Computed values

Crystal  Case  Functional  Remark  Result
amorphous InGaZnO4  Zn atom (bonded to 4 O; 3.84 Å from the defect) at an O vacancy holding one H (charge -1; as H on metal; the missing O was bonded to 1 Ga and 3 Zn; nearest metals Zn at 1.8 Å, Zn at 1.9 Å, Zn at 2.0 Å, Ga at 3.0 Å and In at 3.3 Å)  r²SCAN  not checked against measurements; a learned potential made the glass; it may ionize in a larger cell; metals trap two of the electrons, and in HSE06 such forms are almost never as stable as charge +1; without the cell's charged background, about 0.2 eV higher per unit of positive charge; with the core hole its sign may differ  initial-state Zn 1s core-level binding energy shift relative to the Zn average in the defect-free film 0.38 eV; Zn 1s binding energy shift without final-state effects, relative to the same atom in the absence of the defect -0.06 eV
gas-phase oxidative addition IrCp(CO) + CH4 → IrH(CH3)Cp(CO)  -  PBE0-D3(BJ)//ωB97X-D3(BJ)  the same calculation in ωB97M-V missed its lab check on activation energies; strong spin-orbit coupling is left out  transition-state enthalpy relative to the separated reactants at 298 K for the triplet pathway 132.0 kJ/mol